Calculated properties

1. CuTiF6 (Fm-3m, no. 225): MS1 E_form -2.7 eV per atom
2. Ba2CaMgC4O12 (Pm): r²SCAN conduction-band effective mass 1.62 m_0
3. PbC2N2S2 (C2/c, no. 15): HSE06 calculated E_gap 3.5 eV
4. Ca2MgIn3Zn4 (C222, no. 21): r²SCAN (remark: doubtful) enthalpy of mixing ΔH_mix from the I4/mmm end members CaMg2Zn2 and CaIn2Zn2 -21.63 meV/atom
5. RbScTe2 (R-3m, no. 166), -1% [1-100] uniaxial strain: r²SCAN calculated E_gap 1.1 eV
6. Sc2PC (R-3m, no. 166): LDA mean density of states in a window of roughly ±0.2 eV centred on E_F 0.313 states/eV per atom, mean Fermi speed 6.195 10⁵ m/s
7. ZrWIr6 (P-6m2): HSE06 cell volume per atom 15 Å3/atom
8. Cd2Hg2SSe3 (P3m1): HSE06 (remark: without LO-TO splitting) top zone-centre optical mode 259 cm-1
9. Ba3OSe2 (P-3m1, no. 164): OFR2 E_form -2.3 eV per atom
10. Al3BN2P2 (P-4m2, no. 115): MS2 (remark: doubtful) conduction-band effective mass 0.37 m_0
11. Ca3W2N6 (I4/mmm, no. 139), under biaxial strain of -3.6% in the (001) plane: MS1 mean density of states in a window of roughly ±0.4 eV centred on E_F 0.092 states/eV per atom
12. WMoO6 (R3m, no. 160), +1% [0001] uniaxial strain: r²SCAN calculated smallest valence-to-conduction band gap at the same k-point 2.413 eV
13. YAuS2 (R-3m, no. 166): HSE06 calculated smallest valence-to-conduction band gap at the same k-point 3.615 eV
14. Cd5HgZn2S8 (P3m1, no. 156): PET-OMAD-S (machine-learned potential) bulk modulus 62 GPa
15. TiIrRhPb (I-4m2, no. 119): r²SCAN lowest zone-center optical phonon frequency (negative if imaginary) 112.6 cm-1
16. CaY2Zn2Au (I4mm): PBEsol (remark: without LO-TO splitting) top zone-centre optical mode 199 cm-1
17. In3AsS2 (Immm, no. 71): MS-PBEl mean density of states in a window of roughly ±0.2 eV centred on E_F 0.251 states/eV per atom
18. Gd3NiAg2 (P4/mmm, no. 123): MACE-MPA-0 (machine-learned potential) c44 23.56 GPa, Hill-averaged Poisson ratio 0.332, aggregate compressional wave velocity V_P 3.317 km/s, v_t (polycrystal) 1.662 km/s, Debye temperature from elastic constants 194.4 K
19. AgCu3Pt2 (P3m1, no. 156): SCAN cell volume per atom 14 Å3/atom
20. Sc3S4 (I4/mmm, no. 139), under biaxial strain of +1.6% in the (100) plane: HSE06 mean density of states in a window of roughly ±0.2 eV centred on E_F 0.226 states/eV per atom, E_strained − E_unstrained 6.770 meV/atom, ⟨σ_∥⟩ (tension positive) 3.292 GPa
21. Sb4Se3 (R-3m, no. 166): rev-vdW-DF2 E_form -0.2 eV per atom
22. Ga7P3Bi3Sb (R3m, no. 160): SevenNet-l3i5 (machine-learned potential) c44 19.20 GPa, Hill-averaged Poisson ratio 0.326, aggregate compressional wave velocity V_P 3.552 km/s, v_t (polycrystal) 1.804 km/s, Debye temperature from elastic constants 201.6 K
23. MgHg3SeTe3 (R3m, no. 160): LDA (remark: doubtful: it includes the strain energy of another functional's geometry) E_form -0.3 eV per atom
24. LuSF (P4/nmm, no. 129): HSE06 calculated smallest valence-to-conduction band gap at the same k-point 2.339 eV
25. Mg2Hg3S4Te (R3m, no. 160): MACE-MPA-0 (machine-learned potential) E_form -0.5 eV per atom
26. Hg3SSe2 (Cmc21, no. 36): PET-MAD-S 1.6 (machine-learned potential) E_form -0.2 eV per atom
27. Hf2MoPt (P4/mmm, no. 123): PET-MAD-S 1.6 (machine-learned potential) E_form -0.6 eV per atom
28. Ta4CoSi (I422, no. 97), -1.6% [110] uniaxial strain: PBEsol lowest zone-center optical phonon frequency (negative if imaginary) 89.77 cm-1
29. GaBNP (P3m1, no. 156): r2SCAN-L calculated E_gap 0.6 eV
30. TaNb2Te6H3 (Cm): HSE06+D3(BJ) calculated smallest valence-to-conduction band gap at the same k-point 1.532 eV, hole effective mass m_h* harmonically averaged over directions 1.485 m_0, polycrystalline shear modulus in the Voigt-Reuss-Hill approximation 49.27 GPa, VRH-averaged elastic modulus E 117.4 GPa, Hill-averaged Poisson ratio 0.191
31. ZnSiPSb (Cc, no. 9): r²SCAN average bond length from Sb to its 4 closest atoms 2.599 Å
32. SrTiCl6 (R-3m): PBEsol (remark: without LO-TO splitting) top zone-centre optical mode 341 cm-1